Computed values

| Compound | System | Theory | Remark | Result |
|---|---|---|---|---|
| HfSSe(S-Hf-Se)/SnS2 in AbC BcA stacking, HfSSe on top and its atoms listed from the bottom | stacking written from the bottom layer up, anion sites capitalized, lattice mismatch fully accommodated by strain | LDA | not checked against measurements | ΔE_stack vs. AbC AbC 24.10 meV per unit cell; interlayer distance between facing atomic planes 2.936 Å; electrostatic potential difference (vacuum above minus vacuum below) 63.5 mV; interlayer shear mode frequency in the rigid-layer approximation 12.2 cm^-1; rigid-layer LBM frequency 31.1 cm^-1 |
| PtSSe (Se-Pt-S from the top) on SnS2 halfway between AbC AbC and AbC BcA stacking | stacking written from the bottom layer up, anion sites capitalized, lattice mismatch fully accommodated by strain | HSE06-D3(BJ) on r2SCAN+rVV10 geometries | not checked against measurements; sensitive to the layer spacing, which this method didn't relax | ΔE_stack vs. AbC AbC 38.79 meV per unit cell |
| a parallel bilayer of MgBr2 in AbC CaB stacking | sites lettered from the bottom, anions in capitals | rev-vdW-DF2 | not checked against measurements; sensitive to the choice of valence shells | ΔE_stack vs. AbC AbC 52.67 meV per unit cell; interlayer distance between facing atomic planes 3.825 Å |
| bilayer of HfSSe (Se-Hf-S from the bottom) on HfSSe (S-Hf-Se from the bottom) in AbC CaB stacking | bottom-up stacking notation, uppercase anions | LDA | not checked against measurements | ΔE_stack vs. AbC AbC 87.63 meV per unit cell; interlayer distance between facing atomic planes 3.537 Å |
| parallel bilayer of CdI2-type CaBr2 with its upper layer shifted 1/6 of the cell's long diagonal from AbC CaB stacking | AbC AbC at 1/3, with sites lettered bottom first and anions capitalized | r2SCAN+rVV10 | not checked against measurements | ΔE_stack vs. AbC AbC 41.15 meV per unit cell; interlayer distance between facing atomic planes 3.619 Å |
| bilayer of BiTeBr (Te-Bi-Br from the bottom) in AbC CaB stacking | bottom-up stacking notation, uppercase anions | r2SCAN+rVV10 | not checked against measurements | ΔE_stack vs. AbC AbC 84.67 meV per unit cell; interlayer distance between facing atomic planes 3.946 Å; electrostatic potential difference (vacuum above minus vacuum below) -1569.9 mV |
| a bilayer of SnSSe (S-Sn-Se from the bottom) on HfSe2 in AbC BcA stacking | sites lettered from the bottom, anions in capitals, strained to a common lattice | r2SCAN+rVV10 | not checked against measurements | ΔE_stack vs. AbC AbC 15.61 meV per unit cell; interlayer distance between facing atomic planes 3.158 Å; electrostatic potential difference (vacuum above minus vacuum below) 212.1 mV; interlayer shear mode frequency in the rigid-layer approximation 12.4 cm^-1; rigid-layer LBM frequency 27.7 cm^-1; interlayer electron transfer (bottom to top) 2.81 ×10¹² cm⁻² |
| MgCl2 stacked on PtSe2 in parallel orientation, AbC CaB registry | stacking written from the bottom layer up, anion sites capitalized, lattice mismatch fully accommodated by strain | HSE06-D3(BJ) on r2SCAN+rVV10 geometries | not checked against measurements; sensitive to the layer spacing, which this method didn't relax | ΔE_stack vs. AbC AbC 85.42 meV per unit cell |
| ZrSSe (Se-Zr-S from the top) on SnSe2 halfway between AbC AbC and AbC BcA stacking | stacking written from the bottom layer up, anion sites capitalized, lattice mismatch fully accommodated by strain | r2SCAN+rVV10 | not checked against measurements | ΔE_stack vs. AbC AbC 19.87 meV per unit cell; interlayer distance between facing atomic planes 3.221 Å; electrostatic potential difference (vacuum above minus vacuum below) -90.6 mV |
| a bilayer of PtSSe (S-Pt-Se from the bottom) in AbC CaB stacking | sites lettered from the bottom, anions in capitals | HSE06-D3(BJ) on r2SCAN+rVV10 geometries | not checked against measurements; sensitive to the layer spacing, which this method didn't relax | ΔE_stack vs. AbC AbC 208.25 meV per unit cell |
| bilayer of CdI2-type ZnCl2 on HfS2 with parallel layers in AbC/BcA stacking | stacking written from the bottom layer up, anion sites capitalized, lattice mismatch fully accommodated by strain | rev-vdW-DF2 | not checked against measurements | ΔE_stack vs. AbC AbC 10.00 meV per unit cell; interlayer distance between facing atomic planes 3.104 Å; electrostatic potential difference (vacuum above minus vacuum below) 47.8 mV; interlayer shear mode frequency in the rigid-layer approximation 13.5 cm^-1; rigid-layer LBM frequency 33.8 cm^-1 |